Task: estimate the DFT-PBE result for monoclinic CoAu2Cu3 [P2/m] (+1% biaxial strain in the (001) plane, other dimensions held) (remark: doubtful).
Answer: total energy per atom referenced to zero strain 2.695 meV atom⁻¹

Task: estimate the PET-OMAD-S (machine-learned potential) result for W2MoSi6 [C2/m] (-4.5% biaxial strain in the (001) plane, other dimensions held).
Answer: total energy per atom referenced to zero strain 102.7 meV atom⁻¹ and direction-averaged in-plane stress σ_ip (positive for tension) -30.73 GPa

Q: What does PET-OMAD-S (machine-learned potential) give for tetragonal RuCu3 [P4/mmm] (+3% shear strain between [110] and [001])?
A: The total energy per atom referenced to zero strain is 3.166 meV atom⁻¹ and the shear stress is 2.824 GPa.

Q: What does DFT-PBE give for Ba2Sn [Pnma] (+3% uniaxial strain along [001])?
A: The total energy per atom referenced to zero strain is 3.575 meV atom⁻¹ and the uniaxial normal stress (compression negative) is 0.873 GPa.

Task: estimate the PET-MAD-S 1.6 (machine-learned potential) result for SnGe [I-4m2] (+2% uniaxial strain along [110]).
Answer: total energy per atom referenced to zero strain 2.604 meV atom⁻¹ and uniaxial normal stress (compression negative) 1.788 GPa

Q: What does DFT-PBE give for epsilon-Ag3Sn [Pmmn] (-1.5% biaxial strain in the (001) plane) (remark: doubtful)?
A: The total energy per atom referenced to zero strain is 1.893 meV atom⁻¹.

Q: What does EAM (force field) give for trigonal Al2Cu [P-3m1] (+0.5% uniaxial strain along [1-100]) (remark: doubtful: it relaxed to a cell whose proportions differ from the given one's by over 8%)?
A: The total energy per atom referenced to zero strain is 0.126 meV atom⁻¹ and the uniaxial normal stress (compression negative) is 0.591 GPa.

Task: estimate the PET-OMAD-S (machine-learned potential) result for hexagonal BTO (+6.75% shear strain between [0001] and [1-100]).
Answer: total energy per atom referenced to zero strain 12.26 meV atom⁻¹ and shear stress 4.483 GPa

Task: estimate the DFT-PBE result for trigonal ordered Ga0.5Al0.5N [P3m1] (-1% biaxial strain in the (11-20) plane).
Answer: total energy per atom referenced to zero strain 2.981 meV atom⁻¹ and direction-averaged in-plane stress σ_ip (positive for tension) -3.827 GPa

Q: What does SevenNet-0 (machine-learned potential) give for monoclinic Cu2PbO2 [C2/c] (-1.5% biaxial strain in the (010) plane)?
A: The total energy per atom referenced to zero strain is 1.798 meV atom⁻¹ and the direction-averaged in-plane stress σ_ip (positive for tension) is -1.253 GPa.

Q: What does DFT-PBEsol give for MgCd5Se3Te3 [P3m1] (+0.5% uniaxial strain along [0001])?
A: The total energy per atom referenced to zero strain is 0.103 meV atom⁻¹ and the uniaxial normal stress (compression negative) is 0.264 GPa.

Q: What does PET-OMat-S (machine-learned potential) give for cubic Ba4As3 [I-43d] (-4.5% uniaxial strain along [001], other dimensions held)?
A: The total energy per atom referenced to zero strain is 14.03 meV atom⁻¹ and the uniaxial normal stress (compression negative) is -2.964 GPa.

Q: What does DFT (LDA) give for a free-standing 2D crystal of Sn2Ge2S4TeSe3 (-1.6% biaxial strain in its plane)?
A: The total energy per atom referenced to zero strain is 6.283 meV atom⁻¹ and the average in-plane stress (tensile positive) is -1.633 N/m.

Q: What does MACE-MPA-0 (machine-learned potential) give for orthorhombic ordered CaMg1.75Zn0.25 [Amm2] (+2% biaxial strain in the (001) plane)?
A: The total energy per atom referenced to zero strain is 4.071 meV atom⁻¹ and the direction-averaged in-plane stress σ_ip (positive for tension) is 1.162 GPa.

Q: What does DFT-PBE give for tetragonal ScBa2BiO6 [P4/mmm] (+4.5% biaxial strain in the (001) plane)?
A: The total energy per atom referenced to zero strain is 45.55 meV atom⁻¹ and the direction-averaged in-plane stress σ_ip (positive for tension) is 9.453 GPa.

Q: What does Stillinger-Weber (force field) give for a free-standing 2D crystal of ordered W0.5Mo0.5Se2 (+1% biaxial strain in its plane)?
A: The total energy per atom referenced to zero strain is 2.910 meV atom⁻¹ and the average in-plane stress (tensile positive) is 1.422 N/m.